Simulation summary

monoclinic Li$_{2}$UHf$_{2}$Se$_{6}$ in C2/m, no. 12
functional: r2SCAN meta-GGA
average atomic basin volume of lithium from Bader analysis: 4.0 Å³
average atomic basin volume of uranium from Bader analysis: 21.3 Å³
average atomic basin volume of hafnium from Bader analysis: 13.9 Å³
average atomic basin volume of selenium from Bader analysis: 33.2 Å³